According to TM, La$_2$YLuO$_4$Te$_2$ (Amm2) (remark: doubtful: the cell isn't fully relaxed) has a mixing energy relative to LaYO$_2$Te and LaLuO$_2$Te in the I4mm structure of 4.105 meV/atom.